[HSE] ZnMoO2 [No. 12]: net magnetic moment μ = 0.0 μ_B/atom